Simulation summary

NbSbF₁₀ in P1̄, (001) slab, F termination above F, from the bulk band edges by hybrid DFT (HSE06) => ionisation energy 12.3 eV
chalcopyrite CdSiAs₂, Si vacancy, in the growth regime where the defect forms most readily by r²SCAN with HSE06 band edges (remark: further charges may be stable) => formation energy (charge +3, Fermi level at VBM) 2.03 eV, formation energy (charge +2, Fermi level at VBM) 1.26 eV, formation energy (charge +1, Fermi level at VBM) 1.59 eV, formation energy (charge 0, Fermi level at VBM) 1.83 eV, formation energy (charge -1, Fermi level at VBM) 2.98 eV, formation energy (charge -2, Fermi level at VBM) 4.09 eV
K₃Au₃Sb₂ in R3̄m, Co incorporated on the Au sublattice, in the growth regime where the defect forms most readily by r²SCAN+rVV10 with HSE06 band edges => formation energy (EF = Eg/2) 0.90 eV
LTT La₂NiO₄, (112) slab, O termination above half a layer of O, 2 Ni, 2 O and LaO, from the bulk band edges by hybrid DFT (HSE06) => EA 1.6 eV
Ba₃ZnON₂ in P4/mmm, (100) slab, half a layer of Ba₂O termination above BaZnN₂ by DFT (r2SCAN) (remark: The ionisation energy lies outside the usual range, so it may be wrong) => shift of the outer Ba atoms toward the vacuum, relative to the slab midplane -0.26 Å, shift of the outer O atoms toward the vacuum, relative to the slab midplane -0.62 Å
Na₂Te₂O₅ in C2/c, Nb incorporated on the Te sublattice, 8f site, fractional coordinates 0.06, 0.5, 0.18 by r²SCAN with HSE06 band edges => number of unpaired electrons (q = +1) 0.00, number of unpaired electrons (q = 0) 1, number of unpaired electrons (q = -1) 0.00
tetragonal YNbO₄ in I4₁/a, Y vacancy by r²SCAN with HSE06 band edges (remark: further charges may be stable) => 0–0 transition energy for electron capture starting from charge state +1 4.10 eV, relaxation energy for electron capture in charge state +1 3.15 eV
Ba2LaAg5S6 in C2/m, (10-1) surface, ending in Ag over AgS, from the bulk band edges by DFT (r2SCAN) => ionisation energy 4.8 eV
Fe0.25Mn0.75B4 in Pnnm, random alloy by DFT (r2SCAN) => formation enthalpy -0.2 eV per atom
C₉H₄MnN₂O₄ in P2₁/c, (102̄) slab, OH termination above H, from the bulk band edges by hybrid DFT (HSE06) => ionisation energy 6.2 eV
CdSbS2Br in C2/m, (001) surface, ending in Br over Cd, from the bulk band edges by hybrid DFT (HSE06) => EA 5.0 eV
LiTa₃O₈ in C2/c, (110) slab, O termination above O by DFT (r2SCAN) => surface formation energy 1.0 J m-2